DFT results

When rock-salt zirconium monocarbide (at 2 GPa) is calculated with DFT-PBE (remark: without LO-TO splitting), the highest zone-center phonon is 426 cm-1. Experiment gives ZrC (Fm-3m) at ambient pressure a zone-centre TO phonon of 13 THz, or 434 cm⁻¹ (zone-centre optical mode, TO and LO not distinguished).